Calculated properties

Task: estimate the BEEF-vdW on rescaled rev-vdW-DF2 geometries result for substitutional Hf at the Mo site 2.3 Å below the Mo/Si-terminated (110) surface of tetragonal MoSi₂ (remark: the same calculation in rev-vdW-DF2 missed its lab check on pure metals).
Answer: Hf-for-Mo substitution energy vs. solid hafnium and molybdenum 0.94 eV and impurity segregation energy, E(this site) − E(same site type 4.6 Å deep) -0.13 eV